Computed values

With Stillinger-Weber (force field), we obtain for ordered Zn₀.₅Hg₀.₅S (P3m1) a lowest optical phonon frequency at Γ (imaginary shown as negative) of 42.72 1/cm.